First-principles data

We ran r2SCAN meta-GGA on the $\mathrm{C_{i}}$–$\mathrm{Au_{Si}}$ center in diamond cubic elemental silicon (charge -2, Cs symmetry, local vibrational mode: the 2nd highest of 2) and found that its harmonic frequency is 705 cm-1, its harmonic wavenumber for a supercell of 64 lattice sites with single-k-point sampling is 701 cm-1, its harmonic frequency with ¹³C substituted for ¹²C at the defect C atom is 686 cm-1 and its harmonic LVM frequency ω with one ³⁰Si instead of ²⁸Si at a distance of 1.82 Å from the defect C atom is 701 cm-1. When the band of the rock of CH2 bonded to C and N (mixed with the rock of CH3 bonded to C; 2 modes per cell) at the reacting site after the step O-H* + O-Hf(NEtMe)3* → (O)2Hf(NEtMe)2* + HNEtMe (earlier: Hf(NEtMe)4 binds at O-H and loses NEtMe as HNEtMe) on a-SiO$_2$ (4.1 OH/nm²) (1.5 nm² cell) is calculated with rev-vdW-DF2 (remark: such values missed their lab check in r2SCAN+rVV10; one small patch, and a learned potential made the glass; the product may have lower forms), the ω$_{harm}$ (intensity-weighted mean) is 777 cm-1. We ran DFT (PBEsol) on the band of the Hf-Cl stretch of Cl bonded to Hf (one mode per cell) at the reacting site after the step (O)2HfCl2* + H2O → (O)2HfCl(OH)* + HCl (earlier: HfCl4 binds at O-H and loses Cl as HCl, then the grafted group loses Cl as HCl to another O-H) on hydroxylated m-HfO$_2$($\bar{1}$11) with 2.3 terminal and 2.3 bridging OH groups per nm² (1.3 nm² cell) (remark: such values missed their lab check in r2SCAN+rVV10; the product may have lower forms; less sure, as it couples to atoms that were held) and found that its harmonic vibrational frequency is 363 cm-1. When the band of the antisymmetric N-H stretch of weakly hydrogen-bonded NH2 bonded to Si (3 modes per cell) at the reacting site before the step N-H* + Hf(OMe)4 → N-Hf(OMe)3* + MeOH on β-Si3N4(0001) with 6.0 NH2 and 6.0 NH per nm² (1.5 nm² cell) is calculated with r2SCAN+rVV10 (remark: such values missed their lab check in r2SCAN+rVV10), the ω$_{harm}$ (intensity-weighted mean) is 3600 cm-1 and the harmonic frequency with H replaced by D is 2654 cm-1. When the band of the O-H stretch of hydrogen-bonded OH bonded to two Al (the 2nd highest in wavenumber of 3 such; one mode per cell) at the reacting site after the step O-H* + SiMe3Cl → O-SiMe3* + HCl on hydroxylated α-Al$_2$O$_3$(0001) surface with 15.3 bridging OH groups per nm² (1.4 nm² cell) is calculated with r2SCAN+rVV10 (remark: such values missed their lab check in r2SCAN+rVV10; the product may have lower forms), the harmonic vibrational frequency is 3776 cm-1 and the harmonic frequency with H replaced by D is 2749 cm-1. When $\mathrm{N_{i}}$ in wurtzite gallium(III) nitride (P6$_3$mc, No. 186) (charge -1, Cs symmetry, local vibrational mode: the 5th highest of 5, in a phonon gap) is calculated with r2SCAN meta-GGA (remark: its lab check passed, but had no case like this), the harmonic frequency is 385 cm-1 and the harmonic frequency ω with nitrogen-15 substituted for the defect's nitrogen-14 atom is 379 cm-1.